{"formula": "La4AuAsTe2", "sg": "P2/m", "xc": "r²SCAN+rVV10", "plasma frequency [eV]": 2.07, "rms Fermi velocity [×10⁵ m/s]": 2.72, "resistivity times mean free path [×10⁻¹⁶ Ω m²]": 33.6, "lowest plasma frequency [eV]": 1.80, "highest plasma frequency [eV]": 2.32, "resistivity times mean free path along best axis [×10⁻¹⁶ Ω m²]": 27.0}
{"formula": "barium strontium copper silicide BaSrCu4Si2", "sg": "P-6m2", "xc": "r2SCAN", "plasma frequency [eV]": 4.41, "rms Fermi velocity [×10⁵ m/s]": 6.11, "resistivity times mean free path [×10⁻¹⁶ Ω m²]": 17.6, "lowest plasma frequency [eV]": 2.63, "highest plasma frequency [eV]": 5.08, "resistivity times mean free path along best axis [×10⁻¹⁶ Ω m²]": 14.3}
{"formula": "intermetallic Ag3Au4Ga", "sg": "Immm", "xc": "r2SCAN", "plasma frequency [eV]": 7.35, "rms Fermi velocity [×10⁵ m/s]": 11.7, "resistivity times mean free path [×10⁻¹⁶ Ω m²]": 11.0, "lowest plasma frequency [eV]": 7.07, "highest plasma frequency [eV]": 7.79, "resistivity times mean free path along best axis [×10⁻¹⁶ Ω m²]": 9.72}
{"formula": "strontium lanthanum titanium oxide Sr4LaTi5O15", "sg": "C2/m", "xc": "r²SCAN+U", "plasma frequency [eV]": 1.89, "rms Fermi velocity [×10⁵ m/s]": 3.28, "resistivity times mean free path [×10⁻¹⁶ Ω m²]": 48.2, "lowest plasma frequency [eV]": 1.78, "highest plasma frequency [eV]": 1.96, "resistivity times mean free path along best axis [×10⁻¹⁶ Ω m²]": 45.2}
{"formula": "yttrium indium carbide Y9In3C2", "sg": "P-3m1", "xc": "r2SCAN", "plasma frequency [eV]": 1.97, "rms Fermi velocity [×10⁵ m/s]": 2.77, "resistivity times mean free path [×10⁻¹⁶ Ω m²]": 37.4, "lowest plasma frequency [eV]": 1.48, "highest plasma frequency [eV]": 2.17, "resistivity times mean free path along best axis [×10⁻¹⁶ Ω m²]": 30.0}
{"formula": "intermetallic TiW4", "sg": "C2/m", "xc": "r2SCAN", "plasma frequency [eV]": 5.62, "rms Fermi velocity [×10⁵ m/s]": 5.95, "resistivity times mean free path [×10⁻¹⁶ Ω m²]": 10.3, "lowest plasma frequency [eV]": 5.22, "highest plasma frequency [eV]": 6.34, "resistivity times mean free path along best axis [×10⁻¹⁶ Ω m²]": 8.13}
{"formula": "CaBi(AsO4)2", "sg": "I-4", "xc": "r2SCAN", "plasma frequency [eV]": 1.60, "rms Fermi velocity [×10⁵ m/s]": 1.51, "resistivity times mean free path [×10⁻¹⁶ Ω m²]": 31.6, "lowest plasma frequency [eV]": 0.97, "highest plasma frequency [eV]": 1.84, "resistivity times mean free path along best axis [×10⁻¹⁶ Ω m²]": 24.7}
{"formula": "intermetallic Zr6NiSn2", "sg": "P-62m", "xc": "r2SCAN", "plasma frequency [eV]": 3.67, "rms Fermi velocity [×10⁵ m/s]": 3.74, "resistivity times mean free path [×10⁻¹⁶ Ω m²]": 13.9, "lowest plasma frequency [eV]": 2.10, "highest plasma frequency [eV]": 5.62, "resistivity times mean free path along best axis [×10⁻¹⁶ Ω m²]": 6.09}
{"formula": "intermetallic Sc2AgIn", "sg": "Fm-3m", "xc": "r2SCAN", "plasma frequency [eV]": 3.08, "rms Fermi velocity [×10⁵ m/s]": 3.59, "resistivity times mean free path [×10⁻¹⁶ Ω m²]": 19.3}
{"formula": "V3WIr4", "sg": "Pmmm", "xc": "r2SCAN", "plasma frequency [eV]": 5.69, "rms Fermi velocity [×10⁵ m/s]": 4.49, "resistivity times mean free path [×10⁻¹⁶ Ω m²]": 7.68, "lowest plasma frequency [eV]": 4.82, "highest plasma frequency [eV]": 6.14, "resistivity times mean free path along best axis [×10⁻¹⁶ Ω m²]": 6.59}
{"formula": "ZrTiRh4Zn2", "sg": "P4/mmm", "xc": "r2SCAN", "plasma frequency [eV]": 2.66, "rms Fermi velocity [×10⁵ m/s]": 5.08, "resistivity times mean free path [×10⁻¹⁶ Ω m²]": 37.4, "lowest plasma frequency [eV]": 2.50, "highest plasma frequency [eV]": 2.94, "resistivity times mean free path along best axis [×10⁻¹⁶ Ω m²]": 29.4}
{"formula": "intermetallic TiRh6Ga", "sg": "P4/mmm", "xc": "r2SCAN", "plasma frequency [eV]": 4.29, "rms Fermi velocity [×10⁵ m/s]": 3.48, "resistivity times mean free path [×10⁻¹⁶ Ω m²]": 10.5, "lowest plasma frequency [eV]": 4.19, "highest plasma frequency [eV]": 4.49, "resistivity times mean free path along best axis [×10⁻¹⁶ Ω m²]": 9.51}
{"formula": "lanthanum rhodium copper germanide La2Rh2CuGe3", "sg": "Amm2", "xc": "r2SCAN", "plasma frequency [eV]": 3.26, "rms Fermi velocity [×10⁵ m/s]": 3.63, "resistivity times mean free path [×10⁻¹⁶ Ω m²]": 20.4, "lowest plasma frequency [eV]": 2.48, "highest plasma frequency [eV]": 4.08, "resistivity times mean free path along best axis [×10⁻¹⁶ Ω m²]": 16.4}
{"formula": "intermetallic TiTa2W3", "sg": "P4/mmm", "xc": "r2SCAN", "plasma frequency [eV]": 7.19, "rms Fermi velocity [×10⁵ m/s]": 5.58, "resistivity times mean free path [×10⁻¹⁶ Ω m²]": 5.79, "lowest plasma frequency [eV]": 6.46, "highest plasma frequency [eV]": 7.52, "resistivity times mean free path along best axis [×10⁻¹⁶ Ω m²]": 5.18}
{"formula": "hafnium zirconium nickel arsenide HfZr2Ni4As4", "sg": "Pm", "xc": "r2SCAN", "plasma frequency [eV]": 1.12, "rms Fermi velocity [×10⁵ m/s]": 2.17, "resistivity times mean free path [×10⁻¹⁶ Ω m²]": 91.6, "lowest plasma frequency [eV]": 0.86, "highest plasma frequency [eV]": 1.29, "resistivity times mean free path along best axis [×10⁻¹⁶ Ω m²]": 69.5}
{"formula": "intermetallic Zr6IrIn2", "sg": "P-62m", "xc": "r2SCAN", "plasma frequency [eV]": 3.36, "rms Fermi velocity [×10⁵ m/s]": 2.98, "resistivity times mean free path [×10⁻¹⁶ Ω m²]": 14.8, "lowest plasma frequency [eV]": 2.07, "highest plasma frequency [eV]": 5.02, "resistivity times mean free path along best axis [×10⁻¹⁶ Ω m²]": 7.95}
{"formula": "Li2Mn2As2H", "sg": "I4/mmm", "xc": "r2SCAN", "plasma frequency [eV]": 3.36, "rms Fermi velocity [×10⁵ m/s]": 4.87, "resistivity times mean free path [×10⁻¹⁶ Ω m²]": 23.4, "lowest plasma frequency [eV]": 2.31, "highest plasma frequency [eV]": 3.78, "resistivity times mean free path along best axis [×10⁻¹⁶ Ω m²]": 19.6}
{"formula": "Cu7ZnSi2", "sg": "I4/mmm", "xc": "r2SCAN", "plasma frequency [eV]": 6.91, "rms Fermi velocity [×10⁵ m/s]": 9.79, "resistivity times mean free path [×10⁻¹⁶ Ω m²]": 10.3, "lowest plasma frequency [eV]": 4.90, "highest plasma frequency [eV]": 7.72, "resistivity times mean free path along best axis [×10⁻¹⁶ Ω m²]": 8.17}
{"formula": "intermetallic Y8In2Ga", "sg": "C2/m", "xc": "r2SCAN", "plasma frequency [eV]": 1.53, "rms Fermi velocity [×10⁵ m/s]": 1.70, "resistivity times mean free path [×10⁻¹⁶ Ω m²]": 40.2, "lowest plasma frequency [eV]": 1.34, "highest plasma frequency [eV]": 1.62, "resistivity times mean free path along best axis [×10⁻¹⁶ Ω m²]": 35.5}
{"formula": "intermetallic Ta2Mo13", "sg": "P-1", "xc": "r2SCAN", "plasma frequency [eV]": 6.46, "rms Fermi velocity [×10⁵ m/s]": 7.39, "resistivity times mean free path [×10⁻¹⁶ Ω m²]": 9.28, "lowest plasma frequency [eV]": 6.11, "highest plasma frequency [eV]": 6.67, "resistivity times mean free path along best axis [×10⁻¹⁶ Ω m²]": 8.89}
{"formula": "manganese nitride MnN", "sg": "Pmmn", "xc": "r2SCAN", "plasma frequency [eV]": 2.44, "rms Fermi velocity [×10⁵ m/s]": 2.78, "resistivity times mean free path [×10⁻¹⁶ Ω m²]": 24.3, "lowest plasma frequency [eV]": 1.38, "highest plasma frequency [eV]": 3.34, "resistivity times mean free path along best axis [×10⁻¹⁶ Ω m²]": 13.6}
{"formula": "intermetallic Y5PtIn2", "sg": "Pbam", "xc": "r2SCAN", "plasma frequency [eV]": 1.97, "rms Fermi velocity [×10⁵ m/s]": 2.36, "resistivity times mean free path [×10⁻¹⁶ Ω m²]": 31.8, "lowest plasma frequency [eV]": 1.44, "highest plasma frequency [eV]": 2.33, "resistivity times mean free path along best axis [×10⁻¹⁶ Ω m²]": 24.2}
{"formula": "Ba2SnSbTe5", "sg": "Cmc21", "xc": "r²SCAN+rVV10", "plasma frequency [eV]": 1.78, "rms Fermi velocity [×10⁵ m/s]": 4.25, "resistivity times mean free path [×10⁻¹⁶ Ω m²]": 73.2, "lowest plasma frequency [eV]": 0.32, "highest plasma frequency [eV]": 2.89, "resistivity times mean free path along best axis [×10⁻¹⁶ Ω m²]": 30.6}
{"formula": "Sc4Ni2PtAu", "sg": "R-3m", "xc": "r2SCAN", "plasma frequency [eV]": 4.74, "rms Fermi velocity [×10⁵ m/s]": 5.15, "resistivity times mean free path [×10⁻¹⁶ Ω m²]": 12.0, "lowest plasma frequency [eV]": 4.70, "highest plasma frequency [eV]": 4.76, "resistivity times mean free path along best axis [×10⁻¹⁶ Ω m²]": 11.8}
{"formula": "Nb2NiSe4S2", "sg": "C2/m", "xc": "r²SCAN+rVV10", "plasma frequency [eV]": 2.21, "rms Fermi velocity [×10⁵ m/s]": 4.85, "resistivity times mean free path [×10⁻¹⁶ Ω m²]": 51.5, "lowest plasma frequency [eV]": 0.35, "highest plasma frequency [eV]": 3.63, "resistivity times mean free path along best axis [×10⁻¹⁶ Ω m²]": 19.9}
{"formula": "intermetallic Y6ZnSn2", "sg": "P-62m", "xc": "r2SCAN", "plasma frequency [eV]": 2.10, "rms Fermi velocity [×10⁵ m/s]": 3.05, "resistivity times mean free path [×10⁻¹⁶ Ω m²]": 35.8, "lowest plasma frequency [eV]": 1.28, "highest plasma frequency [eV]": 3.16, "resistivity times mean free path along best axis [×10⁻¹⁶ Ω m²]": 16.2}
{"formula": "silver gold silicide Ag2Au6Si", "sg": "P-62m", "xc": "r2SCAN", "plasma frequency [eV]": 5.22, "rms Fermi velocity [×10⁵ m/s]": 8.77, "resistivity times mean free path [×10⁻¹⁶ Ω m²]": 16.6, "lowest plasma frequency [eV]": 4.79, "highest plasma frequency [eV]": 5.99, "resistivity times mean free path along best axis [×10⁻¹⁶ Ω m²]": 11.8}
{"formula": "Cu2RhSe2S", "sg": "C2/m", "xc": "r2SCAN", "plasma frequency [eV]": 2.00, "rms Fermi velocity [×10⁵ m/s]": 2.42, "resistivity times mean free path [×10⁻¹⁶ Ω m²]": 31.8, "lowest plasma frequency [eV]": 1.05, "highest plasma frequency [eV]": 2.94, "resistivity times mean free path along best axis [×10⁻¹⁶ Ω m²]": 15.0}
{"formula": "intermetallic V2Ru3Rh3", "sg": "Pmmm", "xc": "r2SCAN", "plasma frequency [eV]": 5.89, "rms Fermi velocity [×10⁵ m/s]": 4.37, "resistivity times mean free path [×10⁻¹⁶ Ω m²]": 6.88, "lowest plasma frequency [eV]": 5.08, "highest plasma frequency [eV]": 6.37, "resistivity times mean free path along best axis [×10⁻¹⁶ Ω m²]": 6.05}
{"formula": "intermetallic BaCa2Ga2", "sg": "C2/m", "xc": "r2SCAN", "plasma frequency [eV]": 2.05, "rms Fermi velocity [×10⁵ m/s]": 2.75, "resistivity times mean free path [×10⁻¹⁶ Ω m²]": 34.7, "lowest plasma frequency [eV]": 1.85, "highest plasma frequency [eV]": 2.15, "resistivity times mean free path along best axis [×10⁻¹⁶ Ω m²]": 30.3}
{"formula": "palladium bismuth arsenide Pd3Bi2As", "sg": "Cmc2_1", "xc": "r2SCAN", "plasma frequency [eV]": 3.60, "rms Fermi velocity [×10⁵ m/s]": 5.07, "resistivity times mean free path [×10⁻¹⁶ Ω m²]": 20.7, "lowest plasma frequency [eV]": 2.88, "highest plasma frequency [eV]": 4.01, "resistivity times mean free path along best axis [×10⁻¹⁶ Ω m²]": 17.4}
{"formula": "intermetallic RhPd2Pt", "sg": "P4/mmm", "xc": "r2SCAN", "plasma frequency [eV]": 6.58, "rms Fermi velocity [×10⁵ m/s]": 4.71, "resistivity times mean free path [×10⁻¹⁶ Ω m²]": 6.43, "lowest plasma frequency [eV]": 5.80, "highest plasma frequency [eV]": 6.93, "resistivity times mean free path along best axis [×10⁻¹⁶ Ω m²]": 5.79}